We ran GGA-PBEsol on HfNb2B4 [No. 71] (remark: without LO-TO splitting) and found that its highest optical phonon frequency at Γ is 712 cm^-1.
We ran GGA-PBEsol on Ir3RhAl4 [No. 139] (remark: without LO-TO splitting) and found that its highest optical phonon frequency at Γ is 432 cm^-1.
We ran r²SCAN on Co2NiCu3 [P3m1] (remark: without LO-TO splitting) and found that its highest optical phonon frequency at Γ is 280 cm^-1.
When Co2Ni [No. 141] is calculated with GGA-PBEsol (remark: without LO-TO splitting), the highest optical phonon frequency at Γ is 283 cm^-1.
We ran GGA-PBEsol on Sc3Ta2NbC6 [No. 12] (remark: without LO-TO splitting) and found that its highest optical phonon frequency at Γ is 709 cm^-1.
When Sr2GeAsSb [No. 2] is calculated with GGA-PBEsol (remark: doubtful: it relaxed to a cell whose proportions differ from the given one's by over 8%; without LO-TO splitting), the highest optical phonon frequency at Γ is 262 cm^-1.
When Cs2CaSe2 [Ibam] is calculated with PET-OMAD-S (machine-learned potential) (remark: without LO-TO splitting), the highest optical phonon frequency at Γ is 271 cm^-1.
We ran vdW-DF3-opt2 on ScVFe2 [No. 123] (remark: without LO-TO splitting) and found that its highest optical phonon frequency at Γ is 355 cm^-1.
We ran MACE-MPA-0 (machine-learned potential) on Fe3RhPd2 [Cmmm] (remark: without LO-TO splitting) and found that its highest optical phonon frequency at Γ is 198 cm^-1.
When KCaBrI2 [P21/m] is calculated with PET-MAD-S 1.6 (machine-learned potential) (remark: without LO-TO splitting), the highest optical phonon frequency at Γ is 226 cm^-1.
We ran GGA-PBEsol on HfTi2C2N [No. 107] (remark: without LO-TO splitting) and found that its highest optical phonon frequency at Γ is 688 cm^-1.
When Cu6Zn [No. 148] is calculated with SevenNet-0 (machine-learned potential) (remark: without LO-TO splitting), the highest optical phonon frequency at Γ is 204 cm^-1.
When Fe3Pt [P63/mmc] is calculated with SevenNet-0 (machine-learned potential) (remark: without LO-TO splitting), the highest optical phonon frequency at Γ is 231 cm^-1.
When Hf2Ni3Cu4 [No. 12] is calculated with SevenNet-l3i5 (machine-learned potential) (remark: without LO-TO splitting), the highest optical phonon frequency at Γ is 355 cm^-1.
We ran GGA-PBEsol on Ru2Pt2NiAl5 [No. 123] (remark: without LO-TO splitting) and found that its highest optical phonon frequency at Γ is 398 cm^-1.
We ran PET-MAD-S 1.6 (machine-learned potential) on Ti5AlPb2 [No. 140] (remark: without LO-TO splitting) and found that its highest optical phonon frequency at Γ is 411 cm^-1.